At the r2SCAN+U level, Sr₃Fe₂(SeO₃)₆ (space group No. 167) shows a specific isochoric heat capacity cv at T = 298 K of 0.491 J/(g K).
At the r2SCAN+U+rVV10 level, Mn(H₂SO₄)₂(HSO₄)₂ (space group No. 14) shows a specific isochoric heat capacity cv at T = 298 K of 0.802 J/(g K).
According to DFT (r2SCAN), AgTiTeO₆ (space group No. 15) has a specific isochoric heat capacity cv at T = 298 K of 0.439 J/(g K).
According to DFT (r2SCAN), ZnTa2O6 (space group Imm2) has a specific isochoric heat capacity cv at T = 298 K of 0.329 J/(g K).
At the r2SCAN+U level, Y2V2O7 (space group P-1) shows a specific isochoric heat capacity cv at T = 298 K of 0.533 J/(g K).
According to r2SCAN+U, SrNi2(AsO4)2 (space group R-3) has a specific isochoric heat capacity cv at T = 298 K of 0.500 J/(g K).
At the r2SCAN+rVV10 level, PbIF (space group No. 129) shows a specific isochoric heat capacity cv at T = 298 K of 0.205 J/(g K).
At the DFT (r2SCAN) level, BaZrSi₂O₇ (space group No. 14) shows a specific isochoric heat capacity cv at T = 298 K of 0.475 J/(g K).
According to DFT (r2SCAN), BaCa₂F₆ (space group No. 12) has a specific isochoric heat capacity cv at T = 298 K of 0.604 J/(g K).
At the r2SCAN+rVV10 level, TlErS₂ (space group No. 166) shows a specific isochoric heat capacity cv at T = 298 K of 0.217 J/(g K).
At the DFT (r2SCAN) level, Na4Hf2Ge3O12 (space group R-3c) shows a specific isochoric heat capacity cv at T = 298 K of 0.476 J/(g K).
According to DFT (r2SCAN), LiAuF6 (space group R-3) has a specific isochoric heat capacity cv at T = 298 K of 0.506 J/(g K).
At the DFT (r2SCAN) level, BaSi₆ON₈ (space group No. 44) shows a specific isochoric heat capacity cv at T = 298 K of 0.526 J/(g K).
According to DFT (r2SCAN), SrTi(PO4)2 (space group C2/c) has a specific isochoric heat capacity cv at T = 298 K of 0.606 J/(g K).
According to DFT (r2SCAN), spinel MgSc₂Se₄ (space group No. 227) has a specific isochoric heat capacity cv at T = 298 K of 0.381 J/(g K).
At the DFT (r2SCAN) level, CrOSe (space group No. 12) shows a specific isochoric heat capacity cv at T = 298 K of 0.427 J/(g K).